DFT results

compound, space group, case, functional, result, lab value
tetragonal AGS, -, -, r²SCANh, computed Eg (direct) 2.26 eV; computed band gap with SOC 2.25 eV; mass density 4.67 g/cm^3; formation energy with respect to competing phases -77 meV/atom, "band gap 2.7 eV (chalcopyrite, 298 K), band gap 2.64 eV (chalcopyrite), density 4.72 g/cm³ (chalcopyrite, X-ray)"
LaAgSe2, P21/c, -, r²SCAN, bulk modulus B0 58 GPa, -
Ta3FeS6, "P6_322, no. 182", "gap: HSE06, wavelength: 365, period: 100, width: 30, height: 150", "Meep, on r²SCAN", polarization extinction ratio (PER) of the wire grid at 365 nm 25.3 dB; wire-grid polarizer transmittance at 365 nm 67 %, -
Mg2Ca2As2O, "I4/mmm, no. 139", -, "r²SCAN, averaged at 300 K, over all directions", avg. mh* 0.57 m_0, -
AlMoZr, "Imma, no. 74", -, r²SCAN, bulk modulus B0 154 GPa, -
Ga4PtMg, "Cmcm, no. 63", -, r²SCAN+rVV10, bulk modulus B0 90 GPa, -
Na2MgHfP2O12S, "Cc, no. 9", -, PBE0, ε_inf 2.46; minimum optical phonon frequency at q = 0 40 1/cm; maximum zone-center phonon frequency with LO-TO splitting 1319 1/cm, -
TlTiSbO6, P312, -, r²SCAN, "r2SCAN-BTE phonon thermal conductivity at 300 K, maximised over all directions 6.72 W/mK", -